First-principles data

compound, space group, system, theory, result
TiNi₅, F4̄3m, -, MACE-MPA-0 (machine-learned potential), ΔHf -0.2 eV atom⁻¹
L10 AuAg, -, -3% strain applied along the [100] axis, DFT (LDA), electronic density of states near the Fermi level (within about 0.2 eV) 0.278 states/eV per atom; avg. Fermi velocity vF 12.69 10⁵ m/s